HgBr2·H2O [Cmc2_1]
functional: r²SCAN+rVV10
hole effective mass along the c axis: 1.5 m_0
m*h,a: 1.7 m_0
hole mass along the b-axis: 6.7 m_0

Ba3Sn2 [P4_32_12]
functional: r²SCAN
valence-band hole effective mass within the ab plane: 2.1 m_0
hole effective mass along the c axis: 1.9 m_0

Na4TlY3O8 [R-3m]
functional: r²SCAN
valence-band hole effective mass within the ab plane: 1.9 m_0
hole effective mass along the c axis: 5.7 m_0

FrAuSe2 [P4/mbm]
functional: r²SCAN+rVV10
valence-band hole effective mass within the ab plane: 0.90 m_0
hole effective mass along the c axis: 1.1 m_0

Ag3SbSe3 [P2_1/c]
functional: r²SCAN
hole mass 13° off [10−1]: 0.79 m_0
hole mass along the b-axis: 1.1 m_0
hole mass 7° off [101]: 1.7 m_0

PbMgCdF6 [P-31c]
functional: r²SCAN
valence-band hole effective mass within the ab plane: 1.6 m_0
hole effective mass along the c axis: 1.2 m_0

SrAcAsSe [R3m]
functional: r²SCAN+rVV10
valence-band hole effective mass within the ab plane: 0.81 m_0
hole effective mass along the c axis: 1.0 m_0

C12H12O6P2 [P2_1/c]
functional: r²SCAN+rVV10
hole mass along the b-axis: 3.5 m_0
hole mass 22° off [10−1]: 4.0 m_0
hole mass 14° off [101]: 7.9 m_0

Na2Zn(PO4)(OH) [P2_1/c]
functional: r²SCAN
mh* (5° from a): 15 m_0
hole mass along the b-axis: 18 m_0
valence-band hole effective mass at an angle of 5° to the reciprocal axis c*: 24 m_0

C5H8N2 [P2_1/c]
functional: r²SCAN+rVV10
hole mass along the b-axis: 3.5 m_0
valence-band hole effective mass at an angle of 18° to the reciprocal axis a*: 5.3 m_0
hole effective mass at 18° from the c axis: 20 m_0

Cu2FeBr4 [I-42m]
functional: r²SCAN+U+rVV10
valence-band hole effective mass within the ab plane: 3.3 m_0

Rb2AuH [Cmcm]
functional: r²SCAN+rVV10
m*h,a: 0.42 m_0
hole effective mass along the c axis: 0.82 m_0
hole mass along the b-axis: 10 m_0

Li4US4 [C2/m]
functional: r²SCAN
hole mass along the b-axis: 0.67 m_0

Gd2Mn3Sb4S12 [P-1]
functional: r²SCAN
hole mass 11° off [1−10]: 1.3 m_0
hole effective mass at 6° from the c axis: 2.1 m_0
valence-band hole effective mass at an angle of 28° to the reciprocal axis a*: 7.2 m_0

CeBrCl2 [P2_1/m]
functional: r²SCAN+U
hole mass along the b-axis: 13 m_0

GdLu7O12 [I2_12_12_1]
functional: r²SCAN
hole mass along the b-axis: 3.3 m_0
hole effective mass along the c axis: 4.1 m_0
m*h,a: 4.6 m_0